| Crystal | Symmetry | Case | Functional | Remark | Result |
|---|---|---|---|---|---|
| ScHf3Te8 | C2/m | neutral Sc-on-Hf antisite (site 1 of 2), 24-atom cell, from the pure elements | MS-PBEl | doubtful: it includes the strain energy of another functional's geometry | defect formation energy -0.35 eV |
| La₂Pd₅Pt | Pbam, orthorhombic | neutral La vacancy, 32-atom supercell, referenced to the pure elements | rev-vdW-DF2 | doubtful: it includes the strain energy of another functional's geometry | defect formation energy 5.25 eV |
| 6H-perovskite Ba₃CaO₉Ru₂ | - | neutral antisite Ca on the Ba sublattice (site 1 of 2), 30-atom supercell, referenced to the pure elements | GGA-PBEsol | not the ground state | defect formation energy 0.70 eV |
| Al₆Cu₂Ru(10-10) surface | P-3m1, trigonal | film 10.5 angstroms in thickness | r²SCAN+SOC | doubtful: it includes the strain energy of another functional's geometry | surface energy 1.67 J/m2 |